Computed values

1. ZnPt$_{3}$VNb (#139): SevenNet-0 (machine-learned potential) enthalpy of formation -0.56 eV per atom
2. GaKGeSeS$_{3}$ (#1): LDA atomic volume 25.8 Å3/atom
3. CoSi$_{2}$ (#140): HSE06 (remark: without LO-TO splitting) highest Γ-point phonon frequency 444 cm^-1
4. Mg$_{4}$SiGeO$_{8}$ (#156): PBEsol average ε$_{∞}$ 3.007, isotropic average of the lattice thermal conductivity tensor at 300 K 5.919 W/(m K), lattice thermal conductivity κ$_{⊥}$ (normal to c) at 300 K 4.463 W/(m K), c-axis component of the lattice thermal conductivity tensor at 300 K 8.832 W/(m K), isotopically pure lattice thermal conductivity κ$_{pure}$ at 300 K, averaged over x, y and z 6.014 W/(m K), orientationally averaged refractive index in the long-wavelength limit 1.734
5. ZrCuIn (P63mc): r2SCAN enthalpy of formation -0.32 eV per atom
6. Hf$_{3}$TeSe$_{5}$ (#157): r2SCAN+D3(BJ) atomic volume 26.4 Å3/atom
7. CuCaF$_{6}$ (#148), +1.6% biaxial strain in the (0001) plane, other dimensions held: r2SCAN softest optical mode frequency at q = 0 (negative if unstable) -379.8 cm^-1
8. Sc$_{2}$Rb$_{2}$F$_{4}$Br$_{3}$Cl (#107), -4.5% biaxial strain in the (001) plane, other dimensions held: r2SCAN (remark: without LO-TO splitting) highest Γ-point phonon frequency 713 cm^-1
9. Ga$_{2}$NbZr$_{3}$C$_{2}$ (#156), on the lattice of Zr3NbAl2C2: revTPSS near-Fermi-level density of states (DOS, window half-width ≈ 0.2 eV) 0.362 states/eV per atom
10. Cs4Cd2SeS3 (Cm): r2SCAN atomic volume 36.2 Å3/atom
11. Sn$_{2}$Sc$_{6}$N (#225): HSE06 Poisson's ratio (Voigt–Reuss–Hill average) 0.303, longitudinal sound speed in the polycrystalline material 5.386 km/s, polycrystalline shear wave velocity 2.863 km/s, elastic Debye temperature θ$_{D}$ 350.7 K
12. In2SbBi (I-42d): r2SCAN (remark: without LO-TO splitting) highest Γ-point phonon frequency 170 cm^-1